{"compound": "WMo3S3Te5", "space_group": "Cm", "system": "+3.6% shear strain between [010] and [001]", "method": "SCAN", "average electron effective mass [mₑ]": 0.61}
{"compound": "GaAlO₃", "space_group": "R3m, #160", "system": "(0001) plane strained biaxially by +1%", "method": "TPSS", "average electron effective mass [mₑ]": 0.30}
{"compound": "palmierite-type Sr₃P₂O₈", "method": "mBJ", "average electron effective mass [mₑ]": 2.09}
{"compound": "LiC", "space_group": "Immm, #71", "system": "(010) plane strained biaxially by +2%", "method": "PBEsol", "average electron effective mass [mₑ]": 0.60}
{"compound": "LaPbAlTiO6", "space_group": "P42/mmc", "system": "-1% biaxial strain in the (001) plane", "method": "r2SCAN", "remark": "doubtful", "average electron effective mass [mₑ]": 1.44}
{"compound": "ordered W₀.₅Mo₀.₅O₃", "space_group": "P2₁, #4", "method": "mBJ", "remark": "doubtful", "average electron effective mass [mₑ]": 0.76}
{"compound": "MgSnP₂", "space_group": "I4̄2d, #122", "method": "LDA", "average electron effective mass [mₑ]": 0.10}
{"compound": "ordered Zr₀.₅Hf₀.₅O₂", "space_group": "P4̄m2, #115", "system": "at p = 12 GPa", "method": "PBE", "average electron effective mass [mₑ]": 0.81}
{"compound": "SiO2", "space_group": "C2", "experimental value": "SiO2 (amorphous): electron mass = 0.5 m_e (film, tunnelling effective mass, thermally grown thin oxide, Fowler-Nordheim tunnelling)", "method": "PBE", "average electron effective mass [mₑ]": 0.58}
{"compound": "ZrSi2O6", "space_group": "C222", "method": "GLLB-SC", "average electron effective mass [mₑ]": 0.65}
{"compound": "YScF6", "space_group": "P-3m1", "method": "mBJ", "average electron effective mass [mₑ]": 2.23}
{"compound": "Zn₄SiGe₃N₈", "space_group": "P1, #1", "system": "-1.2% strain applied along the [010] axis", "method": "r2SCAN", "average electron effective mass [mₑ]": 0.24}
{"compound": "nickel germanate", "space_group": "Fd3̄m, #227", "system": "(001) plane strained biaxially by +0.75%", "method": "PBEsol", "remark": "doubtful", "average electron effective mass [mₑ]": 0.75}
{"compound": "hafnium silicate", "space_group": "F4̄3m, #216", "method": "PBE", "average electron effective mass [mₑ]": 0.65}
{"compound": "Ge2SSe", "space_group": "Pmn21", "system": "-1.5% biaxial strain in the (010) plane, other dimensions held", "method": "LDA", "average electron effective mass [mₑ]": 0.26}
{"compound": "K2Zn6O7", "space_group": "P42/mnm", "system": "-0.75% biaxial strain in the (100) plane", "method": "PBEsol", "remark": "doubtful: the cell's symmetry or starting geometry may have kept it from a lower structure", "average electron effective mass [mₑ]": 0.23}
{"compound": "zirconium tetrachloride", "space_group": "P2/c, #13", "system": "at p = 4 GPa", "method": "PBE+D3(BJ)", "average electron effective mass [mₑ]": 1.46}
{"compound": "ScYAl₂O₆", "space_group": "P3̄m1, #164", "system": "(0001) plane strained biaxially by -3%", "method": "LDA", "average electron effective mass [mₑ]": 1.10}
{"compound": "magnesium aluminate", "space_group": "R3m, #160", "method": "PBE", "average electron effective mass [mₑ]": 0.37}
{"compound": "ScGaO₃", "space_group": "R3c, #161", "system": "in the InGaO₃ lattice", "method": "LDA", "average electron effective mass [mₑ]": 0.47}
{"compound": "CuPt-ordered InGaP2", "space_group": "R3m", "system": "-1.5% biaxial strain in the (0001) plane", "experimental value": "InGaP2 (partially ordered, R3m): electron mass = 0.08 m_e (film, from linear shift of interface free-electron to acceptor line in GaAs/InGaP2 heterostructure, magneto-photoluminescence)", "method": "PBE+D3(BJ)", "average electron effective mass [mₑ]": 0.08}
{"compound": "gold(III) oxide", "space_group": "Fdd2, #43", "system": "under uniaxial strain of +2.4% in the [001] direction, other dimensions fixed", "method": "AM05", "average electron effective mass [mₑ]": 0.97}
{"compound": "ordered CaI₀.₂₅Br₁.₇₅", "space_group": "Cm, #8", "method": "AM05", "average electron effective mass [mₑ]": 0.80}
{"compound": "HgZnGa4S8", "space_group": "C2", "method": "r2SCAN", "average electron effective mass [mₑ]": 0.23}